First-principles data

* Zr2FeIn, (110) film, about 9 Å thick (on the ordered crystal's own axes), with Ga for the outermost In: BEEF-vdW work function 4.07 eV
* Au₂Cu₂Sn₃Bi intermetallic [P3m1, no. 156]: PET-MAD-S 1.6 (machine-learned potential) formation energy -0.04 eV/atom
* MgSc₃Zn intermetallic, thin film exposing the (010) face, about 10 Å thick ({001} on the underlying tetragonal axes): DFT-PBEsol lattice constant a 4.677 Å, lattice constant b 4.683 Å, mean distance to the nearest neighbour 2.911 Å, height between the outermost atoms 7.000 Å
* Pd₅Ni intermetallic [R32, no. 155], Cd_Pd (next to 3 Ni and 9 Pd), 1 in 20: r2SCAN+rVV10 density of states within about 0.4 eV of the Fermi level 1.134 states/eV per atom, spin polarisation near the Fermi level -37.97 %, net spin moment of the cell 8.994 μB, largest spin moment on one atom 1.236 μB